Simulation summary

formula	space group	experiment	method	modulus of rigidity [GPa]	Young's modulus E [GPa]	Poisson's ratio ν	crystallographic density D_x [g/cc]	bulk modulus B [GPa]	A_U
Ca3Zn4Sn2	C2/m, monoclinic	-	r²SCAN	32.9	78.8	0.20	4.93	35.7	2.3
La4SbS3	Pmmm, orthorhombic	-	r²SCAN+rVV10	40.9	104	0.27	5.79	76.2	2.0
Y4Ru7Ge6	Im-3m, cubic	-	r²SCAN	84.2	214	0.27	8.60	153	0.08
Ca3Ni3PdO8	R-3m, rhombohedral	-	r²SCAN+U	76.8	195	0.27	5.03	142	0.03
AgInS2	R-3m	AgInS2 (chalcopyrite, I-42d): density 4.97 g/cm³, bulk modulus 54.1 GPa	r²SCAN	20.9	57.5	0.37	5.97	76.0	2.2
Sc2P	P4/nmm, tetragonal	-	r²SCAN	69.3	168	0.21	3.60	96.8	0.10
Y4Rh3Au	P4/mmm, tetragonal	-	r²SCAN	35.2	95.3	0.35	8.62	109	0.08
MgCoSb	R-3m, rhombohedral	-	r²SCAN	56.6	137	0.21	6.30	77.8	0.21
SrTiAsF	P4/nmm, tetragonal	-	r²SCAN	38.1	96.2	0.26	4.80	66.7	0.09
Zr2CrCo3	R-3m, rhombohedral	-	r²SCAN	52.1	139	0.34	7.86	139	1.3
ZrTi3C2Sb2	P3m1, trigonal	-	r²SCAN	51.7	139	0.34	6.65	144	2.8
C15 ThRu2	-	-	r²SCAN	11.8	34.7	0.47	12.9	178	1.1
Zr3Rh2AuAl3	P-62m, hexagonal	-	r²SCAN	70.3	183	0.30	7.92	154	0.39
Zr2NbCu	P4/mmm, tetragonal	-	r²SCAN	23.5	66.1	0.41	7.50	116	13
KNaCdSnS4	I-4, tetragonal	-	r²SCAN+rVV10	11.5	30.6	0.33	3.37	25.6	1.8
Y3Mg3Au2Zn	P-62m, hexagonal	-	r²SCAN	28.8	76.0	0.32	6.52	70.7	1.4